Computed values

Compound & System & Method & Zr displacement from the ideal lattice site [angstrom] \\
\hline
zinc-blende GeSi & Zr atom occupying a Ge lattice site (ZrGe), ordered approximant, charge state 0, Zr in its relaxed off-site position & DFT-r2SCAN & 0.89 \\
cubic diamond (carbon) & substitutional Zr (ZrC), neutral charge state & DFT-r2SCAN & 0.44 \\